Computed values

compound & symmetry & method & remark & energy of formation [eV per atom] \\
\hline
V$_5$Ir$_4$Pt & P4/mmm & GGA-PBEsol & - & -0.52 \\
In2Ga3As2Sb3 & Imm2 & r²SCAN+D3(BJ)-ATM+SOC & doubtful: it includes the strain energy of another functional's geometry & -0.25 \\
MnPSe4 & C2/m & GGA-PBEsol & doubtful: it includes the strain energy of another functional's geometry & -0.25 \\
La$_2$Co$_3$RhPt$_6$ & C2/m & GGA-PBEsol & not the ground state & -0.50 \\
Mg$_2$YAg & F-43m & OFR2 & doubtful: it includes the strain energy of another functional's geometry & -0.18 \\
TiTa$_2$Se$_4$ & C2/m & GGA-PBEsol & - & -0.92 \\
BaRh$_2$B$_2$ & I4/mmm & r²SCAN & - & -0.58 \\
Ni2InSnBi2 & P42/mcm & GGA-PBEsol & - & -0.05 \\
MgLu2Ge2 & P4/mbm & optB88-vdW & doubtful: it includes the strain energy of another functional's geometry & -0.64 \\
GaAlNP & Pmn2$_1$ & DFT-LDA & doubtful: it includes the strain energy of another functional's geometry & -0.57 \\
Mg$_2$IrAl$_3$ & P6$_3$/mmc & GGA-PBEsol & - & -0.42 \\
InGa5Se5S & Cm & r²SCAN+D3(BJ) & - & -0.69 \\
Fe$_2$Pd$_5$Pt & I4/mmm & r²SCAN & - & -0.19 \\
ordered Mg$_{0.5}$Hg$_{0.5}$S & R-3m & PET-OMat-S+D3(BJ) (machine-learned potential) & - & -0.82 \\
W$_2$Mo$_4$AlGa & Pmmm & vdW-DF2 & - & -0.07 \\
Hf$_2$PtGe$_2$ & C2/m & BEEF-vdW & doubtful: it includes the strain energy of another functional's geometry & -0.68 \\
RbMnP & P4/nmm & GGA-PBEsol & - & -0.43 \\
PtPd$_4$Cu$_4$ & I4/mmm & GGA-PBEsol & - & -0.08 \\
Cs4SrCaMg2Bi4 & I-42m & rSCAN & doubtful: it includes the strain energy of another functional's geometry & -0.73 \\
BiAlB2O6 & C2 & DFT-LDA & doubtful: it includes the strain energy of another functional's geometry & -2.54 \\
Y2ScIrGa3Ge2 & Amm2 & DFT-LDA & doubtful: it includes the strain energy of another functional's geometry & -0.87 \\
Pd3C & P6322 & LAK & doubtful: it includes the strain energy of another functional's geometry & 0.21 \\
Nb$_2$WRuO$_8$ & Cmmm & r²SCAN & - & -2.25 \\
ordered Ge$_{1.5}$Si$_{1.5}$N$_4$ & Cc & r²SCAN+D3(BJ) & doubtful: it includes the strain energy of another functional's geometry & -0.76 \\